With RPBE//rev-vdW-DF2, we obtain for the bond-breaking step that turns adsorbed Ti(CH3)Cl3 into adsorbed Ti(CH3)Cl2 plus chlorine adatom on N/Ti-terminated TiN(100) (remark: this method puts whole depositions too far uphill) an energy of reaction with all species adsorbed separately of 0.60 eV.
Calculations on the reaction MoBr4* + SiH3* → MoBr3* + SiH3Br* on Si-terminated hexagonal MoSi2(10-11) with rev-vdW-DF2 (remark: this method puts whole depositions too far uphill; the surface itself rearranges) yield an energy of reaction with all species adsorbed separately of 0.57 eV.
With rev-vdW-DF2, we obtain for the reaction Zn(C2H5)(dmap)* → Zn(C2H5)* + dmap* on Ni(111) (dmap: 1-dimethylamino-2-propoxide) (remark: this method puts whole depositions too far uphill) an energy of reaction with all species adsorbed separately of -0.35 eV.
With rev-vdW-DF2//r²SCAN+rVV10, we obtain for the etch step (*Si)2(*SiI)SiI → the surface without it + SiI2(g) (SiI2 leaving, with its neighbour's I) on Si(100)-(2×1):I with one I on each dimer atom (1.18 nm² cell) (remark: not checked against measurements; for the first to leave a perfect terrace; includes the strain of a crowded layer; the product is barely a minimum) a ΔE_rxn before desorption of the products of 3.63 eV.
Calculations on the etch step H(g) → H (on the site's neighbour N), with the surface's Si-N parted (the first reaction of H• near the Si-N back bond of (*N)2SiF2; once the site has reacted with 1 HF) on Si3N4 (amorphous, surface F: 4.3 nm⁻², surface NH: 4.3 nm⁻²) (near the site: one N that starts bonded to Si at 1.72, Si at 1.74 and Si at 1.77 Å, 1.16 nm² cell) with rev-vdW-DF2//r²SCAN+rVV10 (remark: not checked against measurements; its edge-sharing tetrahedra may be unusually reactive; one patch of a glass that a learned potential made; one site of one small amorphous model; the surface is metastable, as it has a lower form) yield a ΔE (separated reactants → product) of -0.39 eV.
With RPBE//rev-vdW-DF2, we obtain for the reaction Ti(CH3CH(CH2)O)(CH3CH(CH3)O)3* → Ti(CH3CH(CH3)O)3* + CH3CH(CH2)O* on Si/Ti-terminated Ti5Si3(0001) (remark: this method puts whole depositions too far uphill; the program warned about an electronic state) an energy of reaction with all species adsorbed separately of -1.06 eV.
Calculations on the etch step (*Ge)(*GeCl)(*Si)SiCl + H(g) → Si-H-Ge, with the radical bridging the two atoms whose bond has parted (H• breaking the Si-Ge back bond, from the Si side) on Si0.5Ge0.5(100) (2×1) reconstruction with one Cl on each atom of the dimers (1.22 nm² cell) with r²SCAN+rVV10 (remark: not checked against measurements; one random arrangement of the alloy; the product isn't quite the equation's) yield an energy of reaction at the most stable site found, referenced to the separated reactants of -0.99 eV.
With optB88-vdW//rev-vdW-DF2, we obtain for the reaction cyclo[C(CH3)CH(O)CHCHCH]* → cyclo[C(CH3)CH(O)CHCCH]* + H* on Ir(100) (remark: not checked against measurements) an energy of reaction with all species adsorbed separately of 0.36 eV.
With optB88-vdW//rev-vdW-DF2, we obtain for the elementary step *CH3CH → *CH2CH + *H on the Si/Ti-terminated (131) facet of TiSi2 (C54 structure, a < b < c) (remark: not checked against measurements) an energy of reaction with all species adsorbed separately of 0.23 eV.
Calculations on the reaction La-O + H2O → La-OH + H-O of one molecule with one La-O bond in amorphous La2Hf2O7 (at one 2.5 Å bond picked for a low product, with the attacked La bonded to 7 O, and the leaving O to 2 Hf and 1 La at angles of 105° and 108° to the bond) with PBE0-D3(BJ) on r²SCAN+rVV10 geometries (remark: the same calculation in r2SCAN+rVV10 missed its lab check on reaction energies; a learned potential made the glass; other bonds change too; the search is unsure in glasses with a metal; the attacked bond doesn't fully break; the energy may include a settling of the glass) yield a reaction energy relative to the gas-phase molecule and the pristine glass (negative = exothermic) of -1.77 eV.
Calculations on the reaction Si-O + HBr → Si-Br + H-O of one molecule with one Si-O bond in amorphous Si4O5N2 (mean over 3 typical bonds) with r²SCAN on r²SCAN+rVV10 geometries (remark: the same calculation in r2SCAN+rVV10 missed its lab check on reaction energies; a learned potential made the glass; at some sites the attacked bond doesn't fully break) yield a reaction energy relative to the gas-phase molecule and the pristine glass (negative = exothermic) of 2.08 eV.
Calculations on the reaction Ru(CH2CHCHCH2)(PhEt)* + O* → Ru(PhEt)* + CH2CHCHCH2O* on Ru(10-11) (PhEt: ethylbenzene) with rev-vdW-DF2 (remark: this method puts whole depositions too far uphill; an adsorbate's ring lies on the surface, and has nearly left its metal) yield an energy of reaction with all species adsorbed separately of 0.72 eV.